Computed values

## ScMo5 in Cmmm, (010) surface, 9.6 Å slab
r2SCAN+SOC results
WF: 3.8 eV

## tetragonal Sr2FeMoO6 in I4/m, (100) surface, 8.3 Å slab
r2SCAN results
remark: doubtful
WF: 4.0 eV

## Ba3Au, (11-20)-oriented film, thickness ≈ 14 Å, Ag substituted for the outermost Au
HSE06 results
WF: 2.4 eV

## SrAgCu, (11-20)-oriented film, around 11 Å in thickness
LDA results
WF: 3.5 eV

## MgAg2Cu in Fm-3m, (110) surface, 11.1 Å slab
HSE12s results
WF: 4.2 eV

## TaVMoC2 in R3m, (11-20) surface, 4.5 Å slab
PBEsol results
WF: 3.9 eV

## Sc2Co2Si in Immm, (100) surface, 7.5 Å film
HISS results
WF: 3.6 eV

## ordered Sn0.5Ge1.5C in P3m1, (11-20) surface, 7.2 Å slab
r2SCAN results
WF: 4.7 eV

## TaPtSe3Te in Cm, sheet, 4 layers
rev-vdW-DF2 results
remark: doubtful
WF: 4.4 eV

## SrB6 in Pm-3m, (110) surface, 8.9 Å slab
HSE06 results
remark: doubtful
WF: 5.0 eV
experimental value: SrB6 (Pm-3m): work function 2.67 eV (thermionic emission)

## Sc6Sn2O, (0001)-oriented film, film thickness ~10 Å, plane indexed on the ordered lattice
MS-PBEl results
WF: 3.8 eV

## TaW2SnS8, ultrathin sheet
HSE12s results
WF: 6.2 eV

## ordered ZrSe0.5Te1.5 in Pm, ultrathin sheet, 2L
MS1 results
WF: 4.9 eV

## HfTi2V2N5 in I4/mmm, (110) surface, 4.2 Å film
PBEsol results
WF: 3.0 eV

## Au3CuIn2Sn6 in P-3m1, (10-10) surface, 7.6 Å slab
HSE06 results
WF: 4.2 eV

## Co3Ga2Al2 in R-3m, (10-11) surface, 10.2 Å slab
BEEF-vdW results
WF: 4.2 eV

## CoNi2, (0001)-oriented film, around 12 Å thick, {111} surface in the parent cubic setting, substitutional Fe on the outermost Ni sites
BLYP results
WF: 4.6 eV

## MoRuGe4 in P2_1/m, (100) surface, 18.9 Å slab
OFR2 results
WF: 4.6 eV

## V3CoNi2 in P4/mmm, (110) surface, 7.1 Å slab
PBEsol results
WF: 4.5 eV

## Nb2IrAl3, (10-10) film, about 9 Å thick (on the ordered crystal's own axes), with Ga for the outermost Al
PBEsol results
WF: 4.0 eV

## TiNbVIr in F-43m, (110) surface, 10.9 Å film
LDA results
WF: 4.1 eV

## CaScB4 in P6/mmm, (11-20) surface, 9.5 Å slab
PBEsol results
WF: 3.2 eV

## Ta3Se4 in P63/m, (0001) surface, 8.5 Å film
PBEsol results
WF: 4.2 eV

## Ti3In3Al2, (10-10)-oriented film, film thickness ~13 Å, plane indexed on the ordered lattice, Sn replacing the outermost Al atoms
HSE06 results
WF: 4.0 eV

## D022 NbAl3 in I4/mmm, (100) surface, 5.7 Å film
vdW-DF-cx results
WF: 4.2 eV

## BaCuSn in C2/m, (110) surface, 8.3 Å slab
optB86b-vdW results
WF: 3.9 eV

## RhCo2Pt in I-4m2, (100) surface, 7.4 Å slab
optB88-vdW results
WF: 4.9 eV

## YSc2Hf3N6 in C2/m, (010) surface, 14.4 Å slab
PBEsol results
WF: 2.8 eV

## Zr6AlO in R-3, (11-20) surface, 4.2 Å slab
HISS results
WF: 3.6 eV

## Sc6Si2C in Fm-3m, (111) surface, 10.0 Å slab
HSE12s results
WF: 3.8 eV

## rock-salt NpAs, (001) surface, 5.7 Å slab
r2SCAN results
WF: 3.5 eV

## NbPdSi in Pnma, (110) surface, 4.9 Å slab
r2SCAN+rVV10 results
WF: 4.6 eV